Crystal; Symmetry; Case; Theory; Remark; Result
cubic NbIr3 intermetallic; Pm-3m; -; PBEsol+DMFT; -; "long-time d-shell moment in the paramagnet (maximum over sites) 0.000 μ_B; instantaneous d-shell moment (maximum over sites) 1.690 μ_B; mass enhancement m*/m 1.011"
rhombohedral sodium lithium calcium chloride NaLiCa2Cl6; R3; 1 + 1 superlattice; DFT-PBEsol; -; hole effective mass (harmonic mean over directions) 1.300 m_e
trigonal titanium oxide Ti6O; P-31m; -; DFT-PBEsol; -; computed VBM–CBM gap 0.0 eV
trigonal VW2Si3C6; P3m1; -; PBEsol+DMFT; -; computed VBM–CBM gap 0.0 eV
trigonal Na2SrSeS; P-3m1; 2 + 2 superlattice; DFT-PBEsol; -; m_e* 0.24 m_e
tetragonal MoIr2Ga intermetallic; P4/mmm; -; DFT-PBEsol; -; D(E) averaged from about 0.4 eV below to about 0.4 eV above E_F 0.429 states/eV per atom
tetragonal Ti2RhAu3 intermetallic; P4mm; -; rMS-RPBEl; -; enthalpy of formation -0.6 eV per atom
CaTlSCl; -; nanosheet, two layers, parallel, Tl over S; HSE12s; doubtful; VBM depth below vacuum 7.6 eV
boron monoselenide (BSe); -; nanosheet; PET-MAD-S 1.6+D3(BJ) (machine-learned potential); -; enthalpy of formation -0.2 eV per atom
tetragonal W2Ag2CuAl3 intermetallic; P4mm; -; DFT-PBEsol; -; average volume per atom 15 Å³/atom
tetragonal LaCoIn2Bi intermetallic; P4/mmm; -; vdW-DF; -; "D(E) averaged from about 0.4 eV below to about 0.4 eV above E_F 0.818 states/eV per atom; Hill-averaged shear modulus G_H 17.27 GPa; aggregate Young's modulus Y (VRH) 46.47 GPa; elastic stiffness coefficient c11 105.4 GPa; elastic stiffness coefficient c12 29.05 GPa; elastic stiffness coefficient c13 28.23 GPa"
orthorhombic cesium scandium cadmium sulfide CsScCdS3; Cmcm; -; SOGGA; -; "hole effective mass (harmonic mean over directions) 0.571 m_e; median photon energy hν for optical transitions 5.198 eV"